Calculated properties

* Sc2ZrIn (space group P4/mmm, tetragonal): MS0 average volume per atom 23.2 Å^3/atom
* Sr3HfTiO7 (space group I4mm, tetragonal): SevenNet-0 (machine-learned potential) average volume per atom 14.2 Å^3/atom